First-principles data

At the ωB97M-V//ωB97X-D3(BJ) level, the gas-phase dissociative electron attachment e⁻ + GaHCl2 → GaCl2⁻ + H (remark: not checked against measurements) shows a 0 K thermochemical threshold energy of 0.16 eV.

At the HSE06 on r2SCAN+rVV10 geometries level, La-doped layered hexagonal GaN (16.7% of cation sites, layers held flat) (pinned to the wurtzite polymorph's (0001) surface mesh, biaxial in-plane strain of 0%, cation disorder from a single Ga₄₀La₈N₄₈ SQS) (remark: not checked against measurements) shows a total energy difference with respect to the wurtzite-phase film of 444.3 meV per formula unit.

At the binary-encounter-Bethe (BEB) theory on Hartree-Fock orbitals with an ωB97M-V threshold level, gaseous HfCl(OMe)3 (name: chlorotrimethoxohafnium) (remark: not checked against measurements; Hartree-Fock's electronic state may differ from DFT's) shows a peak electron-impact TICS of 19.6 Å² and an E(σ_max) for electron-impact ionization of 82 eV.

According to r2SCAN+rVV10, polar orthorhombic (Pca21) ZrO₂ with Sr on 3.12% of the cation sites and compensating vacancies on 1.56% of the O sites ((111) film, -1% epitaxial strain, one Zr₃₁SrO₆₃ SQS supercell) has a volume per cation site of 33.76 Å³, an average anion off-centering along the polar direction, relative to the fluorite sites of 0.290 Å and an average biaxial film stress σf (compressive negative) of -3.7 GPa.

According to r2SCAN+rVV10, the reaction AlHMe2 → AlMe2* + H* (dissociative adsorption) on bare Rh(111) (0.99 nm² cell) (remark: this method missed its lab check on barriers; a higher saddle may lie on the way; other bonds change too; r2SCAN+rVV10's magnetism here may be an artefact; the saddle covers only a later part of the step) has an Ea,rev of 0.09 eV.

According to PBE0-D3(BJ)//ωB97X-D3(BJ), gaseous MoCl3Br2⁺ (singlet, cation of: dibromotrichloromolybdenum) (remark: a ground state's spin is unsure) has a triplet energy relative to the singlet (without ZPE) of 0.31 eV.

According to transition-state theory on rev-vdW-DF2//r2SCAN+rVV10, the reaction benzaldehyde → C7H6O* (in which its C bonds to the surface's N) on bare TiN(100) (1.16 nm² cell, gas at 10 Pa) (remark: this method missed its lab check on sticking probabilities; the product can fall back, so it assumes a further step that takes 1 s) has a log10 of the net rate per site in s⁻¹ at 150 °C, for this reaction in the absence of competing ones of -9.4, a log10 of the net rate per site in s⁻¹ at 250 °C, for this reaction in the absence of competing ones of -7.6, a log10 of the net rate per site in s⁻¹ at 350 °C, for this reaction in the absence of competing ones of -6.7 and a log10 of the net rate per site in s⁻¹ at 450 °C, for this reaction in the absence of competing ones of -7.5.

At the LAK on r2SCAN geometries level, an H atom (neighbours Zn at 1.60 Å (which has 3 O), Zn at 1.71 Å (4 O); nearest O at 2.40 and 2.81 Å) at interstitial H (charge -1; as H on metal; nearest metals Zn at 1.6 Å, Zn at 1.7 Å, In at 2.7 Å, In at 3.4 Å and Ga at 3.6 Å) in amorphous In-Ga-Zn oxide (In:Ga:Zn = 5:1:6) (remark: such values missed their lab check, which had only other elements; a learned potential made the glass; usually not the lowest form at this charge; includes a lasting rearrangement of the glass) shows a ²H quadrupole coupling constant C_Q of 0.052 MHz and an EFG asymmetry parameter η of 0.85.

At the one-shot HSE06 on r2SCAN+rVV10 orbitals and geometries level, a free-standing (112) film of 6 cation layers cut from anatase (I41/amd) TiO2 (with 1 H2O taken up on each face per 29 Å² cell) (remark: not checked against measurements; sensitive to the arrangement of H) shows an ionization potential change ΔI compared with the bare slab (bulk valence band top to vacuum level, both faces averaged) of -0.83 eV.

At the r2SCAN+rVV10 level, polar orthorhombic (Pca21) Hf0.5Zr0.5O2 with Ti on 3.12% of the cation sites (stress-free, one quasi-random Zr16Hf15TiO64 cell, lowest unconstrained path found for polarization reversal in 32 formula units) (remark: not checked against measurements; its saddle is one of uniform reversal) shows a polarization switching barrier of 53.7 meV per formula unit.

According to r2SCAN+rVV10, polar orthorhombic (Pca21) Hf₀.₅Zr₀.₅O₂ with Sn on 6.25% of the cation sites (ε_biax = +2%, (001) film, one Hf₁₅Zr₁₅Sn₂O₆₄ SQS, monodomain, axes: 1 long, 3 along P (P = 0 in fluorite)) (remark: not checked against measurements) has a C44 of 86 GPa, a C55 of 64 GPa and a C66 of 103 GPa.

According to B3LYP-D4/C-PCM with no outer waters, aqueous [Ta(C3H2O4)(OH)3(H2O)] (distorted octahedral, singlet, ligand bound by 2 carboxyl O; ligand, in any protonation state: malonate) has an O–H bond length for the most positively charged H of 0.972 Å, a zero point energy EZP of 306.2 kJ mol⁻¹ and a number of atoms directly bonded to the tantalum atom of 6.